Calculated properties

| formula | symmetry | case | functional | lowest zone-center optical phonon frequency (negative if imaginary) [cm⁻¹] |
|---|---|---|---|---|
| AgCd2InS4 | I-42m | at 3 GPa | DFT (PBEsol) | 33.95 |
| NiTe | R-3m | - | BEEF-vdW | 73.28 |
| W5Ag | Cmmm | -1% biaxial strain in the (001) plane | HSE06 hybrid DFT | 76.00 |
| AlCuTe2 | I-42d, no. 122 | -0.8% biaxial strain parallel to (001) | HSE06 hybrid DFT | 58.28 |